First-principles data

At the a mean-field microkinetic model on rev-vdW-DF2 (worse than guessing on published processes) level, NiSi growth by thermal ALD from the tetramethylethylenediamine complex Ni(tmeda)Cl2 followed by Si2H6 on a NiSi(111) surface terminated by both Ni and Si (doses: 10 Pa for 2 s then 100 Pa for 10 s, with 5 s purges, tmeda: tetramethylethylenediamine) (remark: this model missed its lab check; growth from the precursor alone may be false; the model has no sink for the precursor's carbon, so any that stays limits growth; some by-products' volatility is assumed; no growth of NiSi; that may be false, as this functional puts deposition too far uphill; not yet steady) shows a net Ni GPC at 100 °C of 0.12 atoms/nm² and a net Si GPC at 100 °C of 0.060 atoms/nm². At the harmonic transition-state theory on optB88-vdW//rev-vdW-DF2 level, breakdown of CH3CCHCC already adsorbed on molybdenum (321) into CH3CCH* and C2* (remark: the same calculation in rev-vdW-DF2 missed its lab check on barriers; the barrier may be far too high, as the path may not begin at the reactant's lowest pose) shows a log10(k_1/s⁻¹), forward step, T = 200 °C of 4.6, a log10(k_1/s⁻¹), forward step, T = 300 °C of 6.1, a log10(k_1/s⁻¹), forward step, T = 400 °C of 7.1 and a log₁₀(k_−1/s⁻¹), reverse step, per site with θ = 1 for each reacting adsorbate, T = 300 °C of -0.1.